Computed values

1. Br₉GeMn₂Rb₃ (space group P-3m1): r2SCAN+U+rVV10 electron density-of-states effective mass 0.37 m0, effective density of states in the conduction band at 300 K 5.7e+18 per cm³, energy difference from the first conduction band to the next with the same spin 0.84 eV, mh* 1.2 m0, hole density-of-states effective mass 2.0 m0, effective density of states in the valence band at 300 K 7.2e+19 per cm³
2. barium aluminum niobium oxide (Ba₂AlNbO₆) (space group R-3m): r2SCAN electron density-of-states effective mass 1.1 m0, effective density of states in the conduction band at 300 K 3e+19 per cm³, energy separation between the two lowest conduction bands 0.23 eV, mh* 3.2 m0, hole density-of-states effective mass 2.9 m0, effective density of states in the valence band at 300 K 1.3e+20 per cm³
3. K3Ba2NpS6 (space group C2/m): r2SCAN+rVV10 electron density-of-states effective mass 8.5 m0, effective density of states in the conduction band at 300 K 6.3e+20 per cm³, energy difference from the first conduction band to the next with the same spin 0.00 eV, mh* 11 m0, hole density-of-states effective mass 8.4 m0, effective density of states in the valence band at 300 K 6.2e+20 per cm³
4. C₁₃H₁₂Cl₂O₆Zn (space group P-1): r2SCAN+rVV10 electron density-of-states effective mass 6.1 m0, effective density of states in the conduction band at 300 K 3.8e+20 per cm³, energy separation between the two lowest conduction bands 0.26 eV, mh* 34 m0, hole density-of-states effective mass 14 m0, effective density of states in the valence band at 300 K 1.3e+21 per cm³
5. C₂₂H₂₄N₄O₈ (space group P-1): r2SCAN+rVV10 electron density-of-states effective mass 4.7 m0, effective density of states in the conduction band at 300 K 2.5e+20 per cm³, energy separation between the two lowest conduction bands 1.61 eV, mh* 14 m0, hole density-of-states effective mass 10 m0, effective density of states in the valence band at 300 K 8.5e+20 per cm³
6. Cl₃O₁₀Te₂Y₅ (space group C2/m): r2SCAN electron density-of-states effective mass 3.1 m0, effective density of states in the conduction band at 300 K 1.4e+20 per cm³, energy separation between the two lowest conduction bands 0.58 eV, mh* 2.2 m0, hole density-of-states effective mass 7.6 m0, effective density of states in the valence band at 300 K 5.2e+20 per cm³
7. lanthanum nickel gallium oxide (La₂NiGaO₆) (space group C2/m): r2SCAN+U electron density-of-states effective mass 2.5 m0, effective density of states in the conduction band at 300 K 9.7e+19 per cm³, energy difference from the first conduction band to the next with the same spin 4.08 eV, exchange splitting between the conduction band minima of the two spin channels 1.54 eV, mh* 1.0 m0, hole density-of-states effective mass 0.82 m0
8. V2Co2GaSb (space group I-42d): r2SCAN electron density-of-states effective mass 1.0 m0, effective density of states in the conduction band at 300 K 2.5e+19 per cm³, energy separation between the two lowest conduction bands 0.00 eV, mh* 1.9 m0, hole density-of-states effective mass 4.1 m0, effective density of states in the valence band at 300 K 2.1e+20 per cm³
9. scandium tantalum rhodium antimonide (ScTaRh₂Sb₂) (space group Pmn2₁): r2SCAN electron density-of-states effective mass 1.3 m0, effective density of states in the conduction band at 300 K 3.7e+19 per cm³, energy separation between the two lowest conduction bands 0.00 eV, mh* 0.70 m0, hole density-of-states effective mass 1.6 m0, effective density of states in the valence band at 300 K 4.9e+19 per cm³
10. titanium fluoride (TiF₄) (space group C2/c): r2SCAN+rVV10 electron density-of-states effective mass 13 m0, effective density of states in the conduction band at 300 K 1.2e+21 per cm³, energy separation between the two lowest conduction bands 0.00 eV, mh* 7.8 m0, hole density-of-states effective mass 9.0 m0, effective density of states in the valence band at 300 K 6.8e+20 per cm³
11. At₃CsRb₂ (space group P-3m1): r2SCAN+rVV10 electron density-of-states effective mass 0.29 m0, effective density of states in the conduction band at 300 K 3.9e+18 per cm³, energy separation between the two lowest conduction bands 1.23 eV, mh* 2.3 m0, hole density-of-states effective mass 3.8 m0, effective density of states in the valence band at 300 K 1.8e+20 per cm³
12. Cs3Fe2Cl9 (space group P63/mmc): r2SCAN+U+rVV10 electron density-of-states effective mass 10 m0, effective density of states in the conduction band at 300 K 7.9e+20 per cm³, energy difference from the first conduction band to the next with the same spin 0.00 eV, mh* 3.3 m0, hole density-of-states effective mass 5.0 m0, effective density of states in the valence band at 300 K 2.8e+20 per cm³
13. Rb2NpF6 (space group P-31m): r2SCAN electron density-of-states effective mass 26 m0, effective density of states in the conduction band at 300 K 3.3e+21 per cm³, energy difference from the first conduction band to the next with the same spin 0.22 eV, exchange splitting between the conduction band minima of the two spin channels 0.23 eV, hole density-of-states effective mass 34 m0, effective density of states in the valence band at 300 K 5e+21 per cm³
14. rubidium zinc arsenide (Rb₂Zn₅As₄) (space group Cmcm): r2SCAN electron density-of-states effective mass 0.25 m0, effective density of states in the conduction band at 300 K 3.1e+18 per cm³, energy separation between the two lowest conduction bands 0.47 eV, mh* 0.49 m0, hole density-of-states effective mass 1.3 m0, effective density of states in the valence band at 300 K 3.9e+19 per cm³
15. actinium bismuth chromium oxide (AcBiCr₂O₆) (space group R3): r2SCAN+U electron density-of-states effective mass 0.33 m0, effective density of states in the conduction band at 300 K 4.7e+18 per cm³, energy difference from the first conduction band to the next with the same spin 0.97 eV, exchange splitting between the conduction band minima of the two spin channels 0.20 eV, mh* 3.9 m0, hole density-of-states effective mass 10 m0
16. potassium strontium promethium bromide (KSrPmBr₆) (space group P-31c): r2SCAN+rVV10 electron density-of-states effective mass 6.9 m0, effective density of states in the conduction band at 300 K 4.5e+20 per cm³, energy separation between the two lowest conduction bands 0.00 eV, mh* 2.9 m0, hole density-of-states effective mass 4.3 m0, effective density of states in the valence band at 300 K 2.2e+20 per cm³
17. CaCO3-IIIb (space group P-1): r2SCAN electron density-of-states effective mass 4.1 m0, effective density of states in the conduction band at 300 K 2.1e+20 per cm³, energy separation between the two lowest conduction bands 0.03 eV, mh* 3.0 m0, hole density-of-states effective mass 5.1 m0, effective density of states in the valence band at 300 K 2.9e+20 per cm³
18. thallium manganese bromide (TlMnBr₃) (space group Pnma): r2SCAN+U+rVV10 electron density-of-states effective mass 1.5 m0, effective density of states in the conduction band at 300 K 4.6e+19 per cm³, energy difference from the first conduction band to the next with the same spin 0.00 eV, mh* 1.6 m0, hole density-of-states effective mass 1.8 m0, effective density of states in the valence band at 300 K 5.9e+19 per cm³
19. C₄H₁₂CuN₂O₆ (space group C2/c): r2SCAN+rVV10 electron density-of-states effective mass 22 m0, effective density of states in the conduction band at 300 K 2.5e+21 per cm³, energy difference from the first conduction band to the next with the same spin 0.00 eV, mh* 41 m0, hole density-of-states effective mass 13 m0, effective density of states in the valence band at 300 K 1.2e+21 per cm³
20. F₅SbZn (space group C2/c): r2SCAN electron density-of-states effective mass 12 m0, effective density of states in the conduction band at 300 K 1e+21 per cm³, energy separation between the two lowest conduction bands 0.10 eV, mh* 2.5 m0, hole density-of-states effective mass 6.2 m0, effective density of states in the valence band at 300 K 3.9e+20 per cm³
21. CsLaGe2O6 (space group C2/c): r2SCAN electron density-of-states effective mass 0.52 m0, effective density of states in the conduction band at 300 K 9.4e+18 per cm³, energy separation between the two lowest conduction bands 1.05 eV, mh* 6.9 m0, hole density-of-states effective mass 8.9 m0, effective density of states in the valence band at 300 K 6.6e+20 per cm³
22. B₂Co₂O₅ (space group P-1): r2SCAN+U electron density-of-states effective mass 26 m0, effective density of states in the conduction band at 300 K 3.3e+21 per cm³, energy difference from the first conduction band to the next with the same spin 0.05 eV, mh* 11 m0, hole density-of-states effective mass 9.4 m0, effective density of states in the valence band at 300 K 7.2e+20 per cm³
23. I₂S₂Sr₃ (space group C2/m): r2SCAN+rVV10 electron density-of-states effective mass 0.72 m0, effective density of states in the conduction band at 300 K 1.5e+19 per cm³, energy separation between the two lowest conduction bands 1.29 eV, mh* 1.5 m0, hole density-of-states effective mass 1.6 m0, effective density of states in the valence band at 300 K 5.1e+19 per cm³
24. potassium dysprosium selenide (KDySe₂) (space group R-3m): r2SCAN+rVV10 electron density-of-states effective mass 1.3 m0, effective density of states in the conduction band at 300 K 3.9e+19 per cm³, energy separation between the two lowest conduction bands 2.37 eV, mh* 0.68 m0, hole density-of-states effective mass 1.3 m0, effective density of states in the valence band at 300 K 3.9e+19 per cm³
25. cesium potassium arsenide (Cs₂KAs) (space group P6₃/mmc): r2SCAN+rVV10 electron density-of-states effective mass 0.21 m0, effective density of states in the conduction band at 300 K 2.4e+18 per cm³, energy separation between the two lowest conduction bands 1.50 eV, mh* 2.1 m0, hole density-of-states effective mass 4.1 m0, effective density of states in the valence band at 300 K 2.1e+20 per cm³
26. C₂₀H₂₆N₄ (space group P-1): r2SCAN+rVV10 electron density-of-states effective mass 3.7 m0, effective density of states in the conduction band at 300 K 1.8e+20 per cm³, energy separation between the two lowest conduction bands 0.24 eV, mh* 5.4 m0, hole density-of-states effective mass 4.7 m0, effective density of states in the valence band at 300 K 2.6e+20 per cm³
27. La₂O₉SiTi₂ (space group C2/m): r2SCAN electron density-of-states effective mass 7.6 m0, effective density of states in the conduction band at 300 K 5.2e+20 per cm³, energy separation between the two lowest conduction bands 0.27 eV, mh* 4.2 m0, hole density-of-states effective mass 6.1 m0, effective density of states in the valence band at 300 K 3.8e+20 per cm³
28. AsMgNaO₄ (space group I-4): r2SCAN electron density-of-states effective mass 0.49 m0, effective density of states in the conduction band at 300 K 8.5e+18 per cm³, energy separation between the two lowest conduction bands 4.23 eV, mh* 13 m0, hole density-of-states effective mass 31 m0, effective density of states in the valence band at 300 K 4.3e+21 per cm³
29. Cl₂F₄Na₂Pt (space group C2/m): r2SCAN electron density-of-states effective mass 8.1 m0, effective density of states in the conduction band at 300 K 5.7e+20 per cm³, energy separation between the two lowest conduction bands 0.51 eV, mh* 2.0 m0, hole density-of-states effective mass 4.9 m0, effective density of states in the valence band at 300 K 2.7e+20 per cm³
30. scandium titanium ruthenium oxide (ScTiRuO₆) (space group P-31c): r2SCAN electron density-of-states effective mass 8.3 m0, effective density of states in the conduction band at 300 K 6e+20 per cm³, energy difference from the first conduction band to the next with the same spin 0.00 eV, mh* 8.5 m0, hole density-of-states effective mass 9.1 m0, effective density of states in the valence band at 300 K 6.9e+20 per cm³
31. C₂H₁₂B₂N₂ (space group P2₁/c): r2SCAN+rVV10 electron density-of-states effective mass 4.6 m0, effective density of states in the conduction band at 300 K 2.5e+20 per cm³, energy separation between the two lowest conduction bands 0.00 eV, mh* 2.9 m0, hole density-of-states effective mass 5.0 m0, effective density of states in the valence band at 300 K 2.8e+20 per cm³
32. RbTlMgBr6 (space group P312): r2SCAN+rVV10 electron density-of-states effective mass 0.76 m0, effective density of states in the conduction band at 300 K 1.7e+19 per cm³, energy separation between the two lowest conduction bands 3.53 eV, mh* 4.2 m0, hole density-of-states effective mass 12 m0, effective density of states in the valence band at 300 K 1e+21 per cm³